DFT results

WC gives a Mg3IrAu2(1 1 0) slab (space group P4/mmm) (thickness t = 11.0 Å) (remark: doubtful: it includes the strain energy of another functional's geometry) a surface energy of 1.31 J/m².
PBEsol predicts that an ordered In0.75Al0.25As0.5Sb0.5(11-20) slab (space group P3m1) (thickness t = 8.8 Å) has a surface energy of 0.35 J/m².
r2SCAN+D3(BJ) predicts that the (010) surface of Cu2CdGeSTe3 (space group Cm) (12.7 Å film) has a surface energy of 0.63 J/m².
r2SCAN+D3(BJ)-ATM predicts that a Zr2N2O(1 1 0) slab (space group C2/m) (thickness t = 11.7 Å) has a surface energy of 2.14 J/m².
PBEsol predicts that a ScPt2Si2(1 0 0) slab (space group P4/nmm) (thickness t = 9.7 Å) has a surface energy of 1.75 J/m².
r2SCAN+rVV10 gives a Zr3CoAl3Sn2(10-10) slab (space group P-62m) (thickness t = 18.1 Å) (remark: doubtful: it includes the strain energy of another functional's geometry) a surface energy of 1.35 J/m².
r²SCAN gives a TiSiGe(0 1 0) slab (space group Fdd2) (thickness t = 10.8 Å) a surface energy of 1.84 J/m².
optPBE-vdW predicts that the (110) surface of Y4RuPt3 (space group P4/mmm) (9.7 Å film) (remark: doubtful: it includes the strain energy of another functional's geometry) has a surface energy of 1.31 J/m².
HSE06 gives a FeAsTe(0 1 0) slab (space group P21/c) (thickness t = 9.1 Å) a surface energy of 1.04 J/m².
PET-MAD-S 1.6 (machine-learned potential) predicts that a CaMg3(10-10) slab (space group P63/mmc) (thickness t = 11.7 Å) has a surface energy of 0.62 J/m².
SevenNet-0 (machine-learned potential) gives a MgAcReO6(11-20) slab (space group P312) (thickness t = 10.5 Å) a surface energy of 0.74 J/m².
MACE-MPA-0 (machine-learned potential) gives a CaAg2Ga(11-20) slab (space group R-3m) (thickness t = 11.3 Å) a surface energy of 0.72 J/m².
r²SCAN predicts that the (100) surface of Np2Ni2In (space group P4/mbm) (7.0 Å film) (remark: not the ground state; doubtful: it includes the strain energy of another functional's geometry) has a surface energy of 1.40 J/m².
r²SCAN gives the (11-20) surface of Co2Cu3Al2 (space group R3m) (5.2 Å film) a surface energy of 1.56 J/m².
r²SCAN gives an ordered CdSe0.2Te0.8(1 0 0) slab (space group I-4m2) (thickness t = 6.8 Å) a surface energy of 0.30 J/m².
PET-OMat-S (machine-learned potential) predicts that a SrLaPt2As2(11-20) slab (space group P-3m1) (thickness t = 6.4 Å) has a surface energy of 0.95 J/m².
optB88-vdW gives a Pt2Ni3(1 1 0) slab (space group I4/mmm) (thickness t = 7.6 Å) (remark: doubtful: it includes the strain energy of another functional's geometry) a surface energy of 2.37 J/m².
SevenNet-l3i5 (machine-learned potential) gives a LaRhSn2(1 0 0) slab (space group Cmcm) (thickness t = 9.0 Å) a surface energy of 0.74 J/m².
r²SCAN gives the (100) surface of B11 TiAu (space group P4/nmm) (5.0 Å film) a surface energy of 2.04 J/m².
PBEsol predicts that an Y2Ni3(1 1 0) slab (space group Cmce) (thickness t = 8.8 Å) has a surface energy of 1.69 J/m².
r²SCAN predicts that a Bi2AsS(11-20) slab (space group R-3m) (thickness t = 6.0 Å) has a surface energy of 0.49 J/m².
SevenNet-0 (machine-learned potential) gives a Ba2TiMnSe6(10-10) slab (space group P-3m1) (thickness t = 6.0 Å) (remark: not the ground state) a surface energy of 0.18 J/m².
SevenNet-l3i5 (machine-learned potential) predicts that the (010) surface of Ca3Pd4Sn2 (space group C2/m) (6.8 Å film) has a surface energy of 0.71 J/m².
LDA gives an Y3NiCu2Al3(10-10) slab (space group P-62m) (thickness t = 18.0 Å) (remark: doubtful: it includes the strain energy of another functional's geometry) a surface energy of 1.78 J/m².
LDA gives the (110) surface of NiBi2 (space group Pa-3) (6.9 Å film) (remark: doubtful: it includes the strain energy of another functional's geometry) a surface energy of 0.69 J/m².
HSE06 gives a Mg6AuZn(1 0 0) slab (space group I4/mmm) (thickness t = 11.4 Å) (remark: doubtful: it includes the strain energy of another functional's geometry) a surface energy of 0.76 J/m².
r2SCAN+D3(BJ)+SOC predicts that an ordered Hf0.2Ti0.8C(1 1 0) slab (space group I4/m) (thickness t = 9.8 Å) (remark: doubtful: it includes the strain energy of another functional's geometry) has a surface energy of 3.12 J/m².
HSE06 predicts that a SrMgGaGe2(1 0 0) slab (space group I-4m2) (thickness t = 8.6 Å) (remark: doubtful: it includes the strain energy of another functional's geometry) has a surface energy of 0.78 J/m².
LDA predicts that an Au4Si(1 0 0) slab (space group C2221) (thickness t = 11.7 Å) (remark: doubtful: it includes the strain energy of another functional's geometry) has a surface energy of 1.58 J/m².
r2SCAN+D4 gives a SrHOCl(11-20) slab (space group P63mc) (thickness t = 6.2 Å) (remark: doubtful: it includes the strain energy of another functional's geometry) a surface energy of 0.55 J/m².
HSE06 predicts that a Mg5La6Ag(0 1 0) slab (space group Cmmm) (thickness t = 16.5 Å) (remark: doubtful: it includes the strain energy of another functional's geometry) has a surface energy of 0.90 J/m².
WC gives the (101) surface of Sr4SnP (space group P4/mmm) (17.4 Å film) (remark: doubtful: it includes the strain energy of another functional's geometry) a surface energy of 0.45 J/m².